DFT results

Rb2NaTiCl6 in Immm, #71 was studied in r²SCAN+U+rVV10 shifted to the HSE06 gap, where its refractive index at long wavelengths equals 1.71, its electronic permittivity equals 2.93, its refractive index at 589 nm equals 1.74, its onset of direct absorption at 1 per μm equals 2.89 eV, its theoretical onset above band gap equals 0.32 eV and its onset of direct absorption at 10 per μm equals 4.84 eV. Ta2Nb2In in C2/m was studied in r2SCAN, where its elastic constant (C46) equals 13.6 GPa. CuC8H16S4Br in I4, #79 was studied in HSE06, where its theoretical band gap equals 3.89 eV. Within r2SCAN, VGa3 in I4/mmm, #139 is found to have a shear modulus of 91.8 GPa, a Young's modulus of 223 GPa, a Poisson ratio of 0.22, a density of 7.51 g/cm³, a hydrostatic bulk modulus of 130 GPa and a universal anisotropy index of 0.15. Within r2SCAN, Ba5Ga2Sn5 in C2/m, #12 is found to have a volume of 36.2 Å³/atom. Within r²SCAN+rVV10, C16H18ClN3O2 in P-1, #2 is found to have a nearest neighbours (H–O) of 0.97 Å, a nearest neighbours (H–N) of 1.03 Å, a nearest neighbours (C–H) of 1.08 Å, a nearest neighbours (N–N) of 1.33 Å, a nearest neighbours (C–N) of 1.34 Å and a nearest neighbours (C–C) of 1.37 Å. ZrRhZnAl in F-43m, #216 was studied in r2SCAN, where its colour CIELAB (L*) equals 74, its colour CIELAB (a*) equals 2, its colour CIELAB (b*) equals -5 and its colour CIELAB (C*) equals 5. ScPt3In2 in Cmmm, #65 was studied in r2SCAN, where its electrons per atom (filled shells, Sc 3d) equals 1.8, its band centre from the Fermi level (filled shells, Sc 3d) equals -3.18 eV, its electrons per atom (filled shells, Pt 5d) equals 9.0, its band centre from the Fermi level (filled shells, Pt 5d) equals -3.69 eV, its electrons per atom (filled shells, In 5s) equals 1.1 and its band centre from the Fermi level (filled shells, In 5s) equals -6.93 eV. Within r²SCAN+U, Ra2NbVO6 in I4/mmm, #139 is found to have an electron mass (in the ab plane) of 0.46 m_e. Within r2SCAN, Ca3Ag3SiP2 in P-62m, #189 is found to have a reflectance (450 nm) of 48 %, a reflectance (550 nm) of 41 %, a reflectance (633 nm) of 34 % and a reflectance (650 nm) of 32 %. RbZn4AsP2 in P4/mmm was studied in r²SCAN shifted to the HSE06 gap, where its theoretical onset above band gap equals 1.18 eV, its onset of direct absorption at 10 per μm equals 2.79 eV, its direct absorption at 589 nm equals 0.54 per μm and its efficiency of an ideal solar cell 0.5 μm thick by direct absorption equals 14.7 %. La3Ag2Zn in P4/mmm was studied in r2SCAN, where its unscreened plasma energy of free electrons equals 3.94 eV, its least unscreened plasma energy over polarisations equals 3.06 eV, its lowest plasmon equals 11.29 eV, its plasmonic quality −ε1/ε2 at 633 nm equals 0.32, its sunlight absorbed by an opaque piece equals 39 % and its daylight through a 10 nm film equals 30 %. Within r2SCAN, Ba2Ag6ZnSn in R-3m, #166 is found to have an electrons per atom (filled shells, Sn 5s) of 1.7, a band centre from the Fermi level (filled shells, Sn 5s) of -7.51 eV, an electrons per atom (filled shells, Sn 5p) of 3.7 and a band centre from the Fermi level (filled shells, Sn 5p) of -2.36 eV. Within r2SCAN, MgZr2Ru5B2 in P4/mbm is found to have an absorption of a small sphere in water (400 to 700 nm) of 11 μm²/μm³ and an absorption of a small sphere in water (700 to 1350 nm) of 5.9 μm²/μm³. C14H13NO2 in P-1, #2 was studied in r²SCAN+rVV10, where its energy above hull equals 152 meV/atom, its cohesive energy equals 5.14 eV/atom and its density equals 1.37 g/cm³. Within r2SCAN, CaZn5Al7 in Imm2, #44 is found to have an electrons per atom (filled shells, Zn 3d) of 9.9, a band centre from the Fermi level (filled shells, Zn 3d) of -8.24 eV, an electrons per atom (filled shells, Al 3p) of 2.6 and a band centre from the Fermi level (filled shells, Al 3p) of -4.27 eV. Within r2SCAN, La2RhPt3Al4 in P-4m2, #115 is found to have a formation energy of -1.16 eV/atom. HfPd3Au2 in Cmmm was studied in r2SCAN, where its states at Fermi level with spin-orbit coupling equals 0.32 per eV per atom. Within r²SCAN+rVV10 shifted to the HSE06 gap, TlTaOBr4 in C2, #5 is found to have a refractive index at 589 nm (along b) of 2.36, a refractive index at 589 nm (perpendicular to the bc plane) of 2.44 and a refractive index at 589 nm (along c) of 2.69. Within r²SCAN+rVV10, KIrCl6 in C2/c, #15 is found to have a sizes of spin moments (with spin-orbit coupling, Ir) of 0.71 μB. C16H15NO3S2 in P-1, #2 was studied in r²SCAN+rVV10, where its electron density of states mass equals 6.8 m_e, its effective density of conduction states at 300 K equals 4.4e+20 per cm³, its distance to the next conduction band equals 0.09 eV, its hole mass equals 7.9 m_e, its hole density of states mass equals 10 m_e and its effective density of valence states at 300 K equals 8.3e+20 per cm³. Within r2SCAN, Y3CuSnS7 in P6_3, #173 is found to have a field gradient Vzz (Sn) of -3.27 ×10²¹ V/m² and a field gradient's asymmetry (Sn) of 0.00. Within r²SCAN shifted to the HSE06 gap, Cs3Re2OF10 in I4/mmm, #139 is found to have a theoretical onset above band gap of 1.28 eV, an onset of direct absorption at 10 per μm of 3.10 eV, a direct absorption at 589 nm of 0.00 per μm and an efficiency of an ideal solar cell 0.5 μm thick by direct absorption of 2.2 %. Within HSE06, EuAu2(SO4)4 in C2/m, #12 is found to have a theoretical band gap of 0.09 eV.